Computed values

According to a mean-field microkinetic model on optB88-vdW//rev-vdW-DF2 (worse than guessing on published processes), thermal atomic layer deposition of CoSi2 from Co2(CO)8 followed by SiH3Cl on the Si-terminated CoSi2(111) surface (doses: 10 Pa for 2 s then 100 Pa for 10 s, with 5 s purges) (remark: this model missed its lab check; growth from the precursor alone may be false; the model has no sink for the precursor's carbon, so any that stays limits growth; some by-products' volatility is assumed; self-limited growth, with solid SiC favoured) has a net Co growth per cycle (300 °C) of 4.0 atoms/nm² and a net Si growth per cycle (300 °C) of 8.0 atoms/nm².